formula & symmetry & system & functional & remark & result \\
\hline
hafnium substituting for molybdenum next to one hydrogen adatom in free-standing monolayer 2H-MoSe$_2$ & - & - & r2SCAN+rVV10 & the same atoms are lower as another defect; not checked against measurements & complex binding energy (isolated defects minus complex) for neutral defects 1.28 eV \\
Pd3Be & Cmcm & - & r2SCAN with spin–orbit coupling & not checked against measurements & (ρ₀λ)_a, constant mean free path 9.51 ×10⁻¹⁶ Ω m²; ρ₀λ product along b (constant mean free path approximation) 12.9 ×10⁻¹⁶ Ω m²; c-axis ρ₀λ figure of merit in the constant-mean-free-path approximation 15.2 ×10⁻¹⁶ Ω m²; product of bulk resistivity and electron mean free path, averaged over current directions, with constant mean free path 12.1 ×10⁻¹⁶ Ω m² \\
Mg solute at the fcc Cu Σ7 (321)[-111] STGB & - & substitutional at Cu site, 4.18 solute atoms/nm² & r2SCAN + Landauer transport & this method missed its lab check on pure metals' clean boundaries; the solute changed the boundary's structure; may not be converged & change in specific resistance relative to the clean grain boundary -0.006 fΩ m²; specific resistance (resistance × area) 0.151 fΩ m²; mean electron reflectance 14.7 %; Landauer conductance per unit cross-sectional area 0.9765 ×10¹⁵ S/m² \\
second intermediate in the aqueous cleavage of the Si-Si bond of SiHF-Si on an edge of a ten-atom cage cut from silicon and capped with H, as on a (100) face (a cluster model of silicon) by NH2O⁻ & - & 3 further explicit waters, etchant at 1 mol/L, associative path; at this point: adduct & B3LYP-D4/C-PCM & - & Si–Si distance to the leaving group 2.563 Å \\